First-principles data

| Crystal | Symmetry | Functional | Density [g cm⁻³] | E_hull (compound itself excluded from the hull) [meV/atom] | Cohesive energy (E_coh) [eV per atom] | Electronic DOS g(EF) [per eV per atom] |
|---|---|---|---|---|---|---|
| MoMn₄N₅ | I4/m | DFT (r2SCAN) | 6.76 | 111 | 4.75 | 0.33 |